When the ligand transfer F* + Al(CH3)3 → CH3* + AlF(CH3)2, which hands CH3 to a top In atom (originally bonded to 3 O and 3 F) on surface-fluorinated bixbyite In2O3(111) (F coverage: 3.4 atoms/nm²) (cell area 1.78 nm²) is calculated with transition-state theory on RPBE//r2SCAN+rVV10 (remark: r2SCAN+rVV10 missed its lab check on barriers; a higher saddle may lie on the way; the products lie above the transition state), the log10 of the rate constant of crossing the barrier in s⁻¹ (from the adsorbed state, 150 °C) is 1.4, the log10 of the rate constant of crossing the barrier in s⁻¹ (from the adsorbed state, 250 °C) is 3.3 and the log10 of the rate constant of crossing the barrier in s⁻¹ (from the adsorbed state, 350 °C) is 4.6.